DFT results

When C on O's site in bixbyite In2O3 in Ia-3 (net spin 1 μB at charge +5 and 0 μB at charge +4, in a metastable form at charge +4) is calculated with HSE06 (remark: it has rearranged away from the named sites; one charge is never the lowest (negative U); the same atoms are lower as another defect; an unsure charge correction; such energies were too low in their lab check), the optical ionization energy (vertical) for electron detrapping from charge +4 is 1.94 eV.